When a nanosheet of Tl2O (space group R-3m) (2L) is calculated with r²SCAN+rVV10, the ionization potential is 4.94 eV.
We ran HSE06 on YNbO4(010) (space group P2/c) (16.2 Å slab) and found that its ionization potential is 8.13 eV.